DFT results

HISS run on Ca₂Cu₃Si (space group No. 166), in the Ca₂Ir₃Si lattice finished: density of states within about 0.2 eV of the Fermi energy = 0.343 states/eV per atom
LAK run on Ti₂CSb (space group No. 194) (remark: doubtful: it includes the strain energy of another functional's geometry) finished: formation energy = -0.65 eV/atom